DFT results

Crystal	Space group	Method	Remark	Net magnetic moment [μB per atom]
lead selenide	Cmcm	vdW-DF3-opt2	-	0.00
PbPr2O2	I4/mmm	r²SCAN	4f moments left out	0.00
CsF6LaPb	P3	PBE0	-	0.00
Ba4Nb2O9	P-3c1	r²SCAN	-	0.00